{"formula": "monoclinic Pt₈Ag₁₄F", "sg": "P2/m, #10", "xc": "r²SCAN", "shear modulus [GPa]": 38, "Young's modulus E [GPa]": 104}